crystal	space group	functional	result	measured
Pd3AuIn	Cmcm	DFT (r2SCAN)	density of states at the Fermi energy including spin-orbit interaction 0.41 per eV per atom	-
TiVIr2	P4/mmm	DFT (r2SCAN)	density of states at the Fermi energy including spin-orbit interaction 0.73 per eV per atom; atomisation energy per atom including spin-orbit effects 6.25 eV per atom	-
Mg2TiPt3	P4/mmm	DFT (r2SCAN)	density of states at the Fermi energy including spin-orbit interaction 0.40 per eV per atom; atomisation energy per atom including spin-orbit effects 4.83 eV per atom	-
RhPdPt2	P4/mmm	DFT (r2SCAN)	density of states at the Fermi energy including spin-orbit interaction 1.42 per eV per atom	-
ScMnPt6	P4/mmm	DFT (r2SCAN)	density of states at the Fermi energy including spin-orbit interaction 0.82 per eV per atom; atomisation energy per atom including spin-orbit effects 5.55 eV per atom	-
URh6In	P4/mmm	DFT (r2SCAN)	density of states at the Fermi energy including spin-orbit interaction 0.73 per eV per atom	-
SrAcPt2	Amm2	DFT (r2SCAN)	density of states at the Fermi energy including spin-orbit interaction 0.48 per eV per atom	-
Ba2Ag3InSb4	P-4m2	r2SCAN+rVV10	density of states at the Fermi energy including spin-orbit interaction 0.22 per eV per atom	-
Sc4Ga3Sn	Pmm2	DFT (r2SCAN)	density of states at the Fermi energy including spin-orbit interaction 0.79 per eV per atom	-
Sc3IrZn	Cmcm	DFT (r2SCAN)	density of states at the Fermi energy including spin-orbit interaction 0.45 per eV per atom; atomisation energy per atom including spin-orbit effects 4.59 eV per atom	-
Hf	R-3m	DFT (r2SCAN)	density of states at the Fermi energy including spin-orbit interaction 0.87 per eV per atom; atomisation energy per atom including spin-orbit effects 5.99 eV per atom	Hf (P63/mmc): cohesive energy = 611 kJ/mol
CuSn2SeS3	R-3m	DFT (r2SCAN)	density of states at the Fermi energy including spin-orbit interaction 0.39 per eV per atom	-